At the GGA-PBEsol level, the (11-20) trigonal ordered In<sub>0.25</sub>Al<sub>0.75</sub>N surface (#156) (slab thickness = 8.0 Å) shows a mean nearest-neighbour distance of 1.879 Å, a slab thickness d between the centres of the outermost atoms of 7.103 Å and a smallest interatomic separation of 1.780 Å.